CaZn2(O2)(PO4)2 (Pbcn, No. 60) by r2SCAN → formation energy -2.12 eV per atom
NaCd2GaF8 (Cmmm, No. 65) by r2SCAN → hole mass (along c) 1.8 m_e
Hf6MnGa2 (P-62m, No. 189) by r2SCAN → largest spin moment within a sphere 2.48 μB
Ca2NpN3 (C2/m, No. 12) by HSE06 → computed band gap 1.90 eV
SrY(BO3)2 (R-3, No. 148) by r2SCAN → nearest neighbours (B–O) 1.37 Å, nearest neighbours (Y–O) 2.26 Å, nearest neighbours (Sr–O) 2.54 Å
CoNiCuGa (F-43m, No. 216) by r2SCAN → unscreened plasma energy of free electrons 5.07 eV, lowest plasmon 14.92 eV, plasmonic quality −ε1/ε2 at 633 nm 0.72, sunlight absorbed by an opaque piece 35 %, daylight through a 10 nm film 33 %, mean interband ε2 from 800 to 2500 nm 42
Zr4NiCuP2 (Pm) by r2SCAN → site moments (Ni) 0.13 μB
YbNiAl (P-62m, No. 189) by r2SCAN → unscreened plasma energy of free electrons 3.15 eV, least unscreened plasma energy over polarisations 2.62 eV, lowest plasmon 15.33 eV, plasmonic quality −ε1/ε2 at 633 nm 0.31, sunlight absorbed by an opaque piece 36 %, daylight through a 10 nm film 27 %
Hf4NbN5 (I4/m, No. 87) by r2SCAN → computed band gap with spin-orbit coupling 0.00 eV
Sr2Ir2Al3 (C2/m) by r2SCAN → elastic constant (C11) 103 GPa, elastic constant (C12) 41.3 GPa, elastic constant (C13) 41.5 GPa, elastic constant (C22) 142 GPa, elastic constant (C23) 83.3 GPa, elastic constant (C33) 151 GPa
Sc2Pd3Cu2 (C2/m, No. 12) by r2SCAN → absorption of a small sphere in water (400 to 700 nm) 15 μm²/μm³, absorption of a small sphere in water (700 to 1350 nm) 6.4 μm²/μm³
Rh2AlSi (Cmcm, No. 63) by r2SCAN → bulk modulus 208 GPa
La5AuSe8 (I-4) by r2SCAN+rVV10 → nearest neighbours (Au–Se) 2.88 Å, nearest neighbours (La–Se) 2.98 Å
thortveitite-type Zn2P2O7 by r2SCAN → electron density of states mass 0.43 m_e, effective density of conduction states at 300 K 7.2e+18 per cm³, distance to the next conduction band 3.18 eV, hole mass 1.4 m_e, hole density of states mass 1.9 m_e, effective density of valence states at 300 K 6.3e+19 per cm³
ScNi9Sb2 (P4/mmm) by r2SCAN → electrons per atom (filled shells, Sc 3d) 2.0, band centre from the Fermi level (filled shells, Sc 3d) -2.61 eV, electrons per atom (filled shells, Ni 3d) 8.9, band centre from the Fermi level (filled shells, Ni 3d) -1.97 eV, electrons per atom (filled shells, Sb 5s) 1.6, band centre from the Fermi level (filled shells, Sb 5s) -11.07 eV
Sc6HfAl (P4/mmm, No. 123) by r2SCAN → resistivity times mean free path along worst axis 31.3 ×10⁻¹⁶ Ω m²
CrFe7Al4 (P-3m1, No. 164) by r2SCAN → volume 12.3 Å³ per atom
ScCoRuSi2 (I-4m2) by r2SCAN → reflectance (450 nm) 42 %, reflectance (550 nm) 44 %, reflectance (633 nm) 52 %, reflectance (650 nm) 53 %
TiMnIrGe (F-43m, No. 216) by r2SCAN → mean electron effective mass 0.59 electron masses
ordered Mg0.5Zn0.5Al2 (Cmc2_1, No. 36) by r2SCAN → resistivity times mean free path along worst axis 8.42 ×10⁻¹⁶ Ω m²
SrCuGa2Al (I-4m2) by r2SCAN → states at the Fermi level 0.32 per eV per atom
NbFeP (Pnma, No. 62) by r2SCAN → plasma frequency 1.81 eV, rms Fermi velocity 2.51 ×10⁵ m/s, resistivity times mean free path 38.5 ×10⁻¹⁶ Ω m², lowest plasma frequency 1.56 eV, highest plasma frequency 2.03 eV, resistivity times mean free path along best axis 31.3 ×10⁻¹⁶ Ω m²
AgGa2Al (P3m1, No. 156) by r2SCAN → wavelength (dip in reflectance) 480 nm, reflectance (dip in reflectance) 81 %
BaAg2SiSe4 (I-42m, No. 121) by r2SCAN+rVV10 → gap slope with pressure -16.6 meV/GPa, computed gap slope with log volume 0.75 eV, computed least direct gap slope with log volume 2.92 eV, hydrostatic bulk modulus 45.3 GPa